Task: estimate the vdW-DF-cx result for the AgPd3(0001) surface (space group P6_3/mmc, no. 194) (6.9 Å thick film) (remark: doubtful: it includes the strain energy of another functional's geometry).
Answer: surface energy 1.67 J/m2

Q: What does r2SCAN meta-GGA give for Rh3RuLa2Si2P2 (space group C2, no. 5)?
A: The mean distance from Ru to its 4 nearest neighbours is 2.378 Å and the mean distance from Rh to its 4 nearest neighbours is 2.417 Å.